We ran ωB97X-D3(BJ) on gaseous Si(OMe)3(dmae)⁺ (doublet, cation of: (2-dimethylaminoethoxy)trimethoxysilane) and found that its Hirshfeld spin population on the 2-dimethylaminoethoxo ligand is 0.99.